Compound & Symmetry & Theory & Volume [Å³ per atom] \\
\hline
ordered Li3PTe3.5Se0.5 & Pm, no. 6 & BLYP & 32 \\
TaHf3S2Te5Se & Pm, no. 6 & r²SCAN+D3(BJ) & 27 \\
CoFe5 & P-3m1, no. 164 & MACE-MPA-0 (machine-learned potential) & 12 \\
MgZn2HgSTe3 & Amm2 & r2SCAN & 29 \\
Cu4Zn2SiGeS8 & Amm2 & MACE-MPA-0 (machine-learned potential) & 19 \\
ZrPd2Si2 & I4/mmm, no. 139 & HISS & 16 \\
Rh3Cr2 & I4/mmm, no. 139 & PET-OMat-S (machine-learned potential) & 13 \\
ZrTi3Pd12 & P-3m1 & HISS & 15 \\
ordered Al2Se2.5S0.5 & Cm, no. 8 & PET-MAD-S 1.6 (machine-learned potential) & 25 \\
CdHgS2 & R-3m & SG4 & 26 \\
Sc4CSe2S & Cmmm, no. 65 & PBEsol & 17 \\
Pt4W & I4/m, no. 87 & r2SCAN & 15 \\
K6AsBi & P-6m2, no. 187 & r2SCAN & 41 \\
Al2AuBaGe & I4mm, no. 107 & r²SCAN+SOC & 22 \\
Ni2Co2Pd2SiGe2 & Pm, no. 6 & SOGGA & 12 \\
ZnRh2Y3Mg3 & P-62m, no. 189 & PET-OMAD-S (machine-learned potential) & 21 \\